Simulation summary

compound & space group & theory & average K Bader charge [e] & average Pd Bader charge [e] & average F Bader charge [e] \\
\hline
potassium palladium fluoride (KPd$_{2}$F$_{5}$) & Pnma, #62 & r2SCAN & 0.92 & 1.20 & -0.67 \\